Simulation summary

1. willemite-II trisilicon tetranitride, neutral missing silicon atom, 28-atom supercell: GGA-PBE total magnetic moment per cell 4 Bohr magnetons, highest spin magnetic moment among all atomic sites 0.415 Bohr magnetons
2. C2 Nb1 Ti1 (#123): GGA-PBEsol lattice parameter along the a axis 3.102 Å, c-axis lattice parameter 4.364 Å, calculated density 6.518 g/cm^3, ⟨d_NN⟩ 2.182 Å, minimum nearest-neighbour distance 2.182 Å
3. Cu1 Ga1 Sb2 Te5 (#156), tellurium-site iodine (site 5 of 5), 1 in every 20 substituted: SevenNet-0 (machine-learned potential) (remark: doubtful: it includes the strain energy of another functional's geometry) ΔE_sub -0.49 eV
4. magnesia: r2SCAN+rVV10 (remark: doubtful: it includes the strain energy of another functional's geometry) E_f -3.08 eV/atom [measured: formation enthalpy = -601.7 kJ/mol, or -3.1181 eV/atom (298.15 K, coarse-grained)]
5. C1 Pb3 Se1 (#156), two-dimensional (2D) nanosheet, 2 monolayers: rev-vdW-DF2 cleaving energy 0.48 J/m²
6. (110)-oriented silicon dioxide surface (#82), 18.8 Å thick: GGA-PBE computed band gap E_g 3.82 eV [measured: bulk SiO2 (amorphous): band gap = 9.1 eV]
7. C1 Hf1 Ti1 (#65): GGA-PBE (remark: without LO-TO splitting) ω_max(Γ) 643 cm⁻¹
8. rock-salt tantalum monocarbide, neutral hydrogen interstitial, 32-atom cell, C-rich growth conditions: GGA-PBE ΔE_f 2.04 eV